Calculated properties

r2SCAN with half a core hole gives an O atom (of a hydroxyl; neighbours Zn at 1.99 Å (which has 4 O), In at 2.15 Å (5 O), Zn at 2.32 Å (5 O); H at 0.987 Å; 0.99 Å from the defect) at interstitial H (charge +1; as a hydroxyl; nearest metals Zn at 2.3 Å, Zn at 2.4 Å, In at 2.7 Å, Zn at 2.9 Å and In at 2.9 Å) in a-InZnO (In:Zn = 2:1) (smeared by 1 eV, energy axis anchored to the peak position measured for ZnO) (remark: not checked against measurements; a learned potential made the glass) a σ_peak (O K-edge absorption, 1st of 2 peaks) of 1.16 Mb and an absolute height of the 2nd of 2 peaks in the oxygen K-edge absorption spectrum of 1.26 Mb. LAK on r2SCAN geometries predicts that an O atom (bonded to 3 Ga; 3.60 Å from the defect) at an O vacancy (charge +2; the missing O was bonded to 3 Ga; nearest metals Ga at 2.1 Å, Ga at 2.1 Å, Ga at 2.2 Å, Ga at 3.1 Å and Ga at 3.1 Å) in amorphous-phase Ga2O3 (remark: such values missed their lab check; a learned potential made the glass) has a ¹⁷O QCC (C_Q) of 3.67 MHz. rev-vdW-DF2//r2SCAN+rVV10 gives the reaction S(g) → S(surface) on Ir(100) + 0.9 S/nm² (adsorbed on the bare surface) (lateral cell area of 1.18 nm²) (remark: r2SCAN+rVV10 missed its lab check) a coverage-averaged reaction energy, 0 → this coverage of -6.00 eV. r2SCAN+rVV10 predicts that β-Si3N4(0001) with 6.0 OH and 6.0 NH per nm², after adsorbing 0.7 HF per nm² (1.50 nm² cell) (remark: the starting surface has a lower form) has a mean Bader charge before modification of surface O bonded to 1 H of the added atoms of -1.46 e and an avg. Bader partial charge, surface O carrying 1 added H, after modification of -1.21 e.